PBEsol on r2SCAN+rVV10 geometries run on freestanding (-111)-oriented monoclinic HfO2 (P21/c) thin film with a thickness of 6 cation layers, with 2 H2O taken up on each face, doped with 2 N for O and 1 O vacancy per 44 Å² cell, dopants in the middle layers (remark: not checked against measurements; sensitive to the arrangement of H) finished: absolute change on doping in the vacuum-level difference between the two faces = 0.28 eV